| crystal | symmetry | system | method | remark | result |
|---|---|---|---|---|---|
| F on N's site with added H near the interface of Al2O3 on GaN(0001) | - | 4.7 Å into the GaN from interface 1, the Ga face, (0001), of GaN against Al2O3 | TASK | one site in one model; shallow levels aren't counted; its depth differs with its charge | stable charge with the Fermi level at the VBM of GaN 3 e; stable charge with the Fermi level at the CBM of GaN 1 e |
| Ni2Si | Pnma | Y migration by the vacancy mechanism, on Ni's site, paired with a vacancy of Ni, axes b < a < c | PBEsol on r2SCAN geometries | not checked against measurements; an upper bound; activation energies built on it missed their lab check | migration barrier (along [100]) 1.65 eV; upper bound on the migration barrier (in all three dimensions) 2.02 eV; top of the highest hop in which the guest moves (above the lowest guest-vacancy pair) 1.08 eV |
| periclase (magnesium oxide) | - | Cu$_{Mg}$, charge +1, spin 1, about Oh symmetry, nucleus: Mg with 6 O at 2.07 to 2.21 Å, 4.24 Å from the atom with the most spin, mean of 6 alike | r2SCAN on HSE06 geometries | the isotropic part lacks core polarization | isotropic ²⁵Mg hyperfine coupling a -0.43 MHz; axial ²⁵Mg hyperfine coupling b (A∥ = a + 2b) -0.20 MHz |
| HCO(ads) on Ru(10$\bar{1}$5) at a preadsorbed dmpd coverage of 1.2 nm⁻² | - | 1.69 nm² cell, dmpd: 2,4-dimethylpentadienyl | optB88-vdW//rev-vdW-DF2 | the same calculation in rev-vdW-DF2 missed its lab check on clean surfaces; the clean surface's cell may differ in width | change in adsorption energy from the clean surface (positive if weaker) -0.04 eV |
| clean titanium (0001) surface | - | reaction ZnEt2 → ZnEt* + Et* (dissociative adsorption), surface supercell of 1.19 nm² | RPBE//r2SCAN+rVV10 | r2SCAN+rVV10 missed its lab check on barriers; its electronic state is in doubt; r2SCAN+rVV10's magnetism here may be an artefact | transition-state energy (relative to the separated reactants) -0.20 eV; reverse barrier 1.17 eV |
| O-vacancy defect with NH added, near the a-Al$_2$O$_3$/a-InGaZnO$_4$ heterointerface | - | 6.4 Å from interface 1 on the amorphous InGaZnO$_4$ side | r2SCAN | one site in one model; the glass itself may hold the carrier; the passivant doesn't stay bonded at the defect; the defect moves or rebonds away from this site; includes a wider rearrangement of the stack; an unsure charge correction; its depth differs with its charge; the same calculation in HSE06 missed its lab check | transition level above valence band of amorphous InGaZnO4 (+6/+4) 0.19 eV |
| h-boron nitride | P6$_3$/mmc | O$_{N}$-O$_{N}$ pair, at the measured lattice, charge -1, spin 1/2, about C1 symmetry, nucleus: B with 3 N at 1.44 to 1.48 Å, 3.47 Å from the atom with the most spin | r2SCAN on HSE06 geometries | in a test radical the isotropic part was over 25% off the all-electron value | isotropic ¹¹B hyperfine coupling a 5.60 MHz; axial ¹¹B hyperfine coupling b (A∥ = a + 2b) 2.24 MHz |
| O vacancy near the a-HfO$_2$/monolayer-WSe$_2$ interface | - | 2.5 Å from interface 1 in a-HfO$_2$, coordinated by 3 Hf | HISS | one site in one model; one charge is only metastable; the defect moves or rebonds away from this site; a lower structure may be missing; the same calculation in HSE06 missed its lab check | transition level above valence band of monolayer WSe2 (+2/+1) 2.40 eV; transition level above valence band of monolayer WSe2 (+2/0) 2.02 eV |
| uncoated NiAl(110) substrate | - | ordered monolayer of the phosphonic acid C12H27O3P (R-PO(OH)2 → RPO3H* + ½ H2, R = dodecyl), 2-molecule cell, 3.46 molecules/nm² | rev-vdW-DF2 | this kind of calculation missed its lab check; such changes were mostly too negative | change in work function on coating -1.70 eV |
| zinc-blende SiGe | - | V$_{Ge}$-Ga$_{Si}$ pair, alloy with ordered site occupancy, spin-only moment 1 μ_B at charge state 0, 2 μ_B at charge state -1 | r2SCAN | the same atoms are lower as another defect; the spin is unsure; such values missed their lab check | relaxation energy (charge 0, from the geometry of charge -1) 0.04 eV; Huang Rhys factor (charge 0, from the geometry of charge -1) 5.3; effective phonon energy (charge 0, along the 0/-1 configuration coordinate) 8 meV; relaxation energy (charge -1, from the geometry of charge 0) 0.11 eV; Huang Rhys factor (charge -1, from the geometry of charge 0) 9.8; effective phonon energy (charge -1, along the 0/-1 configuration coordinate) 11 meV |
| monolayer CuSbP$_2$S$_6$ in the CuInP$_2$S$_6$ structure | - | uniform polarization reversal at fixed lattice, starting with the dipole pointing up, s is the path length over all atoms | r2SCAN+rVV10 | not checked against measurements | energy relative to the start at s = 0.32 Å 32.4 meV per 10-atom cell; energy relative to the start at s = 0.69 Å 112.3 meV per 10-atom cell; energy relative to the start at s = 1.06 Å 164.7 meV per 10-atom cell; energy relative to the start at s = 1.45 Å 176.8 meV per 10-atom cell; energy relative to the start at s = 1.71 Å 175.9 meV per 10-atom cell; energy relative to the start at s = 2.08 Å 155.3 meV per 10-atom cell |
| Mo | Im-3m | B-F pair (interstitial B and F off-centre on a vacant Mo site), 108-site supercell, 3.09 Å apart, sharing 2 host neighbours, B beside 6 Mo, F beside 5 Mo | PBEsol on rescaled r2SCAN geometries | not checked against measurements; may include binding to the vacancy beside F; the interaction reaches far, so further shells and periodic images may matter | binding energy (positive if they attract) 0.168 eV |